First-principles data

1. amorphous oxide with a metal composition of In:Ga:Zn = 1:1:2, O atom (bonded to 2 Ga and 1 Zn; 2.88 Å from the defect) at an O vacancy holding one H (charge +1; as H on metal; the missing O was bonded to 2 Ga and 1 Zn; nearest metals Ga at 1.8 Å, Zn at 2.2 Å, Ga at 2.9 Å, Zn at 3.1 Å and Zn at 3.2 Å): r²SCAN (remark: not checked against measurements; a learned potential made the glass; includes a lasting rearrangement of the glass; without the cell's charged background, about 0.2 eV higher per unit of positive charge; with the core hole its sign may differ) initial-state O 1s binding-energy shift (relative to its element's mean in the defect-free film) 0.23 eV, initial-state O 1s binding-energy shift (relative to the same atom without the defect) 0.40 eV